[LDA] tetragonal SbGa₄As₅ (space group I4̄, tetragonal) (remark: doubtful: the gap is so narrow that the bands may be crossed or inverted): theoretical band gap = 0.0 eV